compound  symmetry  system  functional  remark  result
CsCl-type RuAl  -  -  optB88-vdW  -  average DOS within approximately ±0.4 eV of the Fermi level 0.757 states/eV per atom
Pb5S3Se2  I4/mmm  -  HSE06  -  computed lowest direct band-gap energy E_dir 0.770 eV
Ag19 Cu12 Pd1  R3m  -  PBEsol  -  average DOS within approximately ±0.4 eV of the Fermi level 0.277 states/eV per atom
Bi1 Nb5  Cmmm  (1 0 0) facet, film 9.2 angstroms in thickness  r²SCAN  -  mean NN distance 2.827 Å; film thickness measured between the outermost atomic centers 7.540 Å; shortest nearest-neighbor distance 2.762 Å
kesterite-type Cu2ZnSnSe4  -  rhodium atom occupying a copper lattice site (site 2 of 2), 1 in every 10 substituted  optB88-vdW  doubtful  substitution energy 1.35 eV
B2 Ir3  Fdd2  (0 1 0) facet, film 6.0 angstroms in thickness  r²SCAN+SOC  -  average DOS within approximately ±0.2 eV of the Fermi level 0.743 states/eV per atom
ordered Sc0.5Al0.5N  C2/m  -  r²SCAN  -  computed largest gap near EF 1.214 eV; computed HOMO-LUMO gap 1.214 eV
L21 TiRu2Si  -  (1 1 0) facet, film 10.5 angstroms in thickness  r²SCAN  -  work function Φ 4.33 eV